| Crystal | Case | Theory | Remark | Result |
|---|---|---|---|---|
| baddeleyite-type hafnium dioxide | complex formed by Ba incorporated on the Hf sublattice and S incorporated on the O sublattice (Ba_Hf–S_O), lowest-energy structure taken separately for each charge | DD-r²SCAN | not checked against measurements | lowest principal value of the elastic dipole (positive if it expands the crystal) (charge -2, Fermi level at the valence band top) 16.3 eV; middle principal value of the elastic dipole (positive if it expands the crystal) (charge -2, Fermi level at the valence band top) 40.7 eV; highest principal value of the elastic dipole (positive if it expands the crystal) (charge -2, Fermi level at the valence band top) 51.0 eV |
| alpha-aluminium oxide | interstitial Au (Au_i), lowest-energy structure taken separately for each charge | HSE06 | a doubtful state; not checked against measurements | lowest principal value of the elastic dipole (positive if it expands the crystal) (charge -1, Fermi level at the valence band top) 31.9 eV; middle principal value of the elastic dipole (positive if it expands the crystal) (charge -1, Fermi level at the valence band top) 44.7 eV; highest principal value of the elastic dipole (positive if it expands the crystal) (charge -1, Fermi level at the valence band top) 51.3 eV |